crystal & space group & theory & result \\
\hline
Zr2PtZn & Fm-3m & r²SCAN & total solar absorptance of a smooth, flat surface 42 %; −Re(ε)/Im(ε) at a wavelength of 633 nm 0.47; optical reflectance for 633 nm light 52 %; visible light transmittance of a film 10 nm thick 48 % \\
Pt$_{2}$Bi$_{3}$ & P6$_{3}$/mmc & r2SCAN+rVV10 & total solar absorptance of a smooth, flat surface 32 %; volume-normalized absorption cross-section of a small spherical particle in water, averaged over λ = 400–700 nm 17.9 μm² per μm³ \\
PbTe & Pm-3m & r2SCAN+rVV10 & total solar absorptance of a smooth, flat surface 47 %; −Re(ε)/Im(ε) at a wavelength of 532 nm 0.00; optical reflectance for 532 nm light 62 %; visible light transmittance of a film 10 nm thick 10 %; polarization contrast in reflectance at 532 nm 0 points; E$_{p}$,mid/E$_{p}$,max of the three principal plasma energies 1 \\
Sc$_{2}$PdPt & Fm$\bar{3}$m & r²SCAN & total solar absorptance of a smooth, flat surface 37 %; −Re(ε)/Im(ε) at a wavelength of 633 nm 0.91; optical reflectance for 633 nm light 60 %; visible light transmittance of a film 10 nm thick 56 %; polarization contrast in reflectance at 633 nm 0 points; E$_{p}$,mid/E$_{p}$,max of the three principal plasma energies 1 \\